Computed values

r2SCAN+rVV10 run on clean TiO₂-terminated (001) surface of tetragonal SrTiO₃, etch step SF6(g) → 2 F (each on 1 Ti) + SF4 (on 1 Ti), where the SF4 is held only through its F, with no bond from its S to the surface (SF6 breaking its S-F bond), 1.21 nm² cell finished: F-S separation at the saddle point (bond broken in the reaction) = 1.89 angstrom, ν_imag of the transition state (lower bound) = 452 1/cm